{"formula": "dehydrated a-SiO₂ surface carrying free OH groups (1.4 per nm²) alongside strained, exposed Si atoms", "case": "N atom (in C2H6N; bonded to 2 C, and to Si of the surface) of reacted SiH(NMe2)3 (split into C4H13N2Si (on O) and C2H6N (on Si)), θ = 0.69 nm⁻²", "xc": "r²SCAN ΔSCF on r²SCAN+rVV10 geometries", "remark": "not checked against measurements; one small patch, and a learned potential made the glass; the surface is metastable, as it has a lower form; other products may be lower", "N 1s BE shift relative to N coordinated to 2 C and one Si in tris(dimethylamino)silane (TDMAS) vapor [eV]": 0.73, "N 1s core-level shift in the initial-state approximation, referenced to N bonded to 2 C and Si in gaseous HSi(NMe2)3 [eV]": 1.31, "final-state (screening) part of the N 1s shift (relative to N bonded to 2 C and Si in gaseous SiH(NMe2)3) [eV]": -0.58}
{"formula": "β-silicon nitride", "sg": "P6₃/m, no. 176", "case": "complex formed by a germanium-on-silicon substitution and hydrogen in an interstitial position, charge -1, atom: N with 1 H at 1.01 Å and 2 Si at 1.69 Å, 1.0 Å from the defect", "xc": "r²SCAN ΔSCF", "remark": "such values missed their lab check", "N 1s binding energy shift with respect to the corresponding site in the pristine bulk [eV]": -0.62, "N 1s core-level binding energy shift relative to the average over N sites in the perfect crystal [eV]": -0.93, "initial-state N 1s binding-energy shift with respect to the corresponding site in the pristine crystal [eV]": -0.91, "final-state contribution to the N 1s core-level shift relative to the same site in the perfect crystal [eV]": 0.29}